With HSE06, we obtain for TiPtO₄ (P2₁/m, No. 11) a computed smallest direct band-gap energy Eg,dir of 2.55 eV.